Simulation summary

We ran DFT-r2SCAN on NiAl (Pm-3m) (under a constant hydrostatic pressure of 4 GPa, in shear on (110) along [001], other stresses relaxed, stress and strain counted from the hydrostatic state) (remark: past the first instability in r2SCAN) and found that its enthalpy change on shearing to 21% strain at constant pressure is 187.9 meV per atom, its enthalpy change on shearing to 24.5% strain at constant pressure is 238.7 meV per atom, its enthalpy change on shearing to 28% strain at constant pressure is 289.8 meV per atom and its enthalpy change on shearing to 31.5% strain at constant pressure is 339.5 meV per atom.
When ZrN (Fm-3m) (under a constant hydrostatic tension of 2 GPa, in tension along [111], other stresses relaxed, stress and strain counted from the hydrostatic state) is calculated with DFT-r2SCAN, the enthalpy per atom at 1% tensile strain relative to zero strain is 1.2 meV per atom, the enthalpy per atom at 2.5% tensile strain relative to zero strain is 7.6 meV per atom, the enthalpy per atom at 5% tensile strain relative to zero strain is 30.0 meV per atom, the enthalpy per atom at 7.5% tensile strain relative to zero strain is 66.8 meV per atom, the enthalpy per atom at 10% tensile strain relative to zero strain is 117.6 meV per atom and the enthalpy per atom at 12.5% tensile strain relative to zero strain is 181.6 meV per atom.
When Al$_3$Sc (Pm-3m, cubic) (L1_2 structure, at 2 GPa hydrostatic tension, uniaxial tension along [100], other stresses relaxed, stress and strain measured from the hydrostatically stretched state) is calculated with DFT-r2SCAN, the enthalpy per atom at 1% tensile strain relative to zero strain is 1.0 meV per atom, the enthalpy per atom at 2.5% tensile strain relative to zero strain is 6.0 meV per atom, the enthalpy per atom at 5% tensile strain relative to zero strain is 22.7 meV per atom, the enthalpy per atom at 7.5% tensile strain relative to zero strain is 48.1 meV per atom and the enthalpy per atom at 10% tensile strain relative to zero strain is 80.0 meV per atom.